Simulation summary

Y3Mg2Pd4 (C2/m)
functional: r2SCAN
nearest-neighbour Mg–Pd distance: 2.65 angstrom
nearest-neighbour Y–Pd distance: 2.83 angstrom

hexagonal Ca3(BO3)P (No. 194)
functional: r2SCAN
main component V_zz of the EFG tensor at B: 2.86 ×10²¹ V/m²
boron electric field gradient (EFG) asymmetry parameter: 0.00
magnitude of C_Q(B): 2.80 MHz
highest pure quadrupole resonance frequency of boron: 1.40 MHz
main component V_zz of the EFG tensor at P: -3.00 ×10²¹ V/m²
phosphorus electric field gradient (EFG) asymmetry parameter: 0.00

tetragonal La4YAg5 (No. 123)
functional: r2SCAN
hyperbolic bandwidth: 0.00 eV
average interband ε₂ between 800 and 2500 nm: 25

tetragonal FeCoRh2 (No. 123)
functional: r2SCAN
volume scaling exponent of the magnetic moment: 0.23
B: 215 GPa

YPd2Ag3 (P6/mmm)
functional: r2SCAN
bare conduction-electron plasma energy E_p: 5.13 eV
unscreened plasma energy (minimum over polarisation directions): 4.44 eV
energy of the lowest-lying plasmon: 7.22 eV
−Re(ε)/Im(ε) at a wavelength of 633 nm: 0.46
solar absorptance of an opaque sample: 34 %
visible transmittance T_vis at a film thickness of 10 nm: 41 %

monoclinic zirconium phosphate sulfate (Zr2(PO4)2(SO4)) (No. 7)
functional: r2SCAN
hole effective mass at 10° from the a* axis: 9.7 m0
m_h* (∥ b): 30 m0
hole band mass in a direction inclined at 10° to [001]: 33 m0

La3TeI7 (P3m1)
functional: r²SCAN+rVV10
theoretical bandgap energy: 2.68 eV

tetragonal BaRuSn3 (No. 107)
functional: r2SCAN
nearest-neighbour Ru–Sn distance: 2.56 angstrom
nearest-neighbour Ba–Sn distance: 3.55 angstrom